Simulation summary

DD-PBE0 on HSE06 geometries run on 3C-SiC, substitutional copper impurity at the silicon site (CuSi), 3C polytype, charge 0, spin 3/2, about Td symmetry, nucleus: C with 4 Si at 1.88 to 1.89 Å, 4.76 Å from the atom with the most spin, mean of 12 alike finished: isotropic ¹³C hyperfine coupling constant = 3.79 MHz, b(¹³C) (where A∥ = a + 2b) = 1.36 MHz, Voronoi atomic spin population ρ = 0.035 electrons
hybrid DFT (HSE06) run on diamond (carbon), substitutional manganese, charge +1, spin 1, about C3v symmetry, nucleus: C with 4 C at 1.54 Å, 3.56 Å from the atom with the most spin, mean of 6 alike finished: isotropic ¹³C hyperfine coupling constant = 0.28 MHz, b(¹³C) (where A∥ = a + 2b) = 0.51 MHz, Voronoi atomic spin population ρ = 0.000 electrons